crystal & theory & formation energy per atom [eV atom⁻¹] & lab value \\
\hline
CaCu5-type lanthanum pentanickel & GGA-PBEsol & -0.26 & formation enthalpy -159.1 kJ/mol (298 K, HCl solution calorimetry) \\